gallium mononitride, nearest-neighbor Si_Ga–Ca_Ga pair, charge +1, spin 1/2, about C1 symmetry, nucleus: Ga with 4 N at 1.93 to 1.96 Å, 1.96 Å from the atom with the most spin; DD-PBE0 on HSE06 geometries (remark: the isotropic part lacks core polarization); Fermi contact term for ⁶⁹Ga: -93.5 MHz; dipolar hyperfine coupling T(⁶⁹Ga) (A∥ = A_iso + 2T): 1.86 MHz